Computed values

Compound & Space group & Case & Theory & Remark & Surface energy [J/m²] & lab value \\
\hline
Al2O3 & R3m & (11-20) surface, 6.0 Å film & PBE & doubtful: it includes the strain energy of another functional's geometry & 1.08 & Al2O3 (phase not stated): mean surface energy = 0.905 J/m² (polycrystal) \\
Hf2ZrC3 & Immm & (001) surface, 9.8 Å film & PET-OMat-S (machine-learned potential) & - & 3.29 & - \\
(100)-oriented TaScB$_{2}$ surface & Pmn2$_{1}$ & 6.3 Å thick film & PBEsol & - & 2.94 & - \\
(001)-oriented W$_{2}$Ta surface & Fmmm & 20.2 Å thick film & LDA & doubtful: it includes the strain energy of another functional's geometry & 3.64 & - \\
(001)-oriented rock-salt PbTe surface & Fm$\bar{3}$m & 9.8 Å thick film & LDA & doubtful: it includes the strain energy of another functional's geometry & 0.33 & - \\
(10$\bar{1}$0)-oriented AlNb$_{2}$C MAX phase surface & P6$_{3}$/mmc & 10.8 Å thick film & r2SCAN & doubtful: it includes the strain energy of another functional's geometry & 2.98 & - \\
(11$\bar{2}$0)-oriented CuPt-type AlInP$_{2}$ surface & - & 8.1 Å thick film & PBE & - & 0.67 & - \\
VTiCN & R3m & (11-20) surface, 4.4 Å film & PBEsol & - & 3.22 & - \\
ScAlN2 & I41/amd & (001) surface, 4.2 Å film & rev-vdW-DF2 & doubtful: it includes the strain energy of another functional's geometry & 1.57 & - \\
(110)-oriented sphalerite-type CdSe surface & - & 8.6 Å thick film & PET-OMat-S (machine-learned potential) & - & 0.26 & - \\
(110)-oriented L10 CuNi surface & P4/mmm & 3.5 Å thick film & BLYP & - & 1.63 & - \\
(111)-oriented vacancy-ordered double perovskite Cs$_{2}$TeCl$_{6}$ surface & - & 18.1 Å thick film & r2SCAN & - & 0.08 & - \\